First-principles data

ScTeS [P-1], temperature: 600, bands: hse06, carriers: holes, doping: 19 by phonons at Γ and the response to a field (r²SCAN) -> static dielectric constant used in AMSET 20.0, effective POP energy 33 meV
HgAl2GeAs4 [I-42m] by HSE06 hybrid DFT -> calculated direct gap Eg^dir 1.25 eV
Tl2Ca2O5(130) slab [Cmc2_1] by r2SCAN meta-GGA -> VBM depth below vacuum 4.85 eV
Be2B3C2N7 [P1] by rev-vdW-DF2 -> V/N 9.0 A^3/atom